First-principles data

compound	theory	remark	0 K thermochemical threshold energy [eV]
gas-phase dissociative ionization e⁻ + SeCl(NMe2) → SeCl + NMe2⁺ + 2 e⁻	PBE0-D3(BJ)//ωB97X-D3(BJ)	not checked against measurements; a ground state's spin is unsure; the ion is taken intact, though it has a lower isomer	10.96